Calculated properties

- amorphous InGaZnO4 of low density (4.75 g/cm³), O atom (neighbours Ga at 1.84 Å (which has 4 O), In at 2.09 Å (4 O), In at 2.14 Å (5 O); 2.75 Å from the defect) at an O vacancy (charge +2; the missing O was bonded to 2 In and 1 Ga; nearest metals In at 2.1 Å, In at 2.3 Å, Ga at 2.7 Å, Ga at 3.3 Å and Ga at 3.9 Å): LAK on r2SCAN geometries (remark: such values missed their lab check; a learned potential made the glass) quadrupole coupling C_Q of ¹⁷O 5.62 MHz, field-gradient asymmetry η 0.32